Calculated properties

With r2SCAN, we obtain for Li8S3O (Pm-3m) (remark: doubtful: it includes the strain energy of another functional's geometry) an energy of mixing from Li2S and Li2O in the Fm-3m structure of 87.90 meV/atom.